Computed values

Pd (space group Fm-3m)
functional: DFT (PBE)
DOS near EF (about ±0.2 eV): 2.243 states/eV per atom
average electron speed at the Fermi level: 2.780 10⁵ m/s
Hill shear modulus: 48.43 GPa
polycrystalline Young's modulus (Hill): 132.7 GPa
second-order elastic constant C11: 206.1 GPa
second-order elastic constant C12: 153.1 GPa
expt.: shear modulus = 43.6 GPa (fcc), Young's modulus = 113 GPa (fcc), C11 = 227.1 GPa (cubic, single crystal), C12 = 173 GPa (single crystal, 298 K)

MgCdZn2Se4 (space group Pm)
functional: PET-OMAD-S+D3(BJ) (machine-learned potential)
Hill shear modulus: 19.22 GPa
polycrystalline Young's modulus (Hill): 51.96 GPa
νH: 0.352
speed of sound (longitudinal, polycrystalline): 4.072 km s⁻¹
polycrystalline shear wave velocity: 1.947 km s⁻¹
θD^el: 226.4 K

GeBiSb3Te7 (space group P3m1)
functional: DFT (PBE)
direction-averaged hole mass mh (harmonic mean): 0.086 m_e

PbGe (space group I-4m2), on the lattice of PbSi
functional: DFT (PBE)
average electron speed at the Fermi level: 11.84 10⁵ m/s

GaTe, 2D form
functional: DFT (PBE)
E_vac − E_CBM: 3.87 eV

AlN (space group F-43m), +1.6% biaxial strain in the (001) plane, other dimensions held
functional: hybrid DFT (HSE06)
calculated E_gap: 4.42 eV
expt.: unstrained AlN (zincblende, F-43m): band gap = 5.4 eV (298 K)

Ge2Al2Te5 (space group P-3m1)
functional: rev-vdW-DF2
crystal density: 5.687 g/cm3
average nearest-neighbour interatomic distance: 2.859 Å
lattice parameter a: 4.100 Å
c: 16.79 Å
average distance from the Al site to its 6 nearest neighbors: 2.867 Å

Cd5Zn2O7 (space group C2/m)
functional: DFT (PBEsol)
ΔEf: -1.12 eV/atom

Cd4Mg3ZnTe8 (space group I-4m2)
functional: HSE06@PBE
calculated E_gap: 2.02 eV

CdHgBeTe3 (space group P3m1)
functional: RPBE
conduction-band effective mass: 0.07 m_e

FeCoPtNi (space group Pmmm), -2.4% biaxial strain in the (010) plane
functional: EAM (force field)
strain energy Es: 6.385 meV per atom
average in-plane stress (σxx + σyy)/2 (tensile > 0): -3.946 GPa

CsRbCa2Cl6 (space group P4/mmm)
functional: DFT (PBEsol)
conduction-band effective mass: 0.40 m_e

ordered Sn0.625Ge0.375O (space group P4mm), P4mm order with 17% unlike pairs
functional: vdW-DF-cx
remark: doubtful: it includes the strain energy of another functional's geometry
energy relative to the Cm ordering: -3.774 meV per atom

Ni2NH (space group P-4m2), at 8 GPa
functional: DFT (PBEsol)
lattice parameter a: 2.582 Å
c: 4.649 Å
crystal density: 7.093 g/cm3
average nearest-neighbour interatomic distance: 1.703 Å
smallest first-neighbour distance of nickel: 1.667 Å
distance from nickel to the furthest atom in its first coordination sphere: 1.811 Å

cubic perovskite CsCdF3 (space group Pm-3m), +2.4% shear strain between [001] and [110]
functional: HSE06@PBE
calculated Eg^dir: 6.296 eV

ScGaAlN3 (space group I4mm), on the lattice of ScInAlN3
functional: mBJ
remark: doubtful
conduction-band effective mass: 0.46 m_e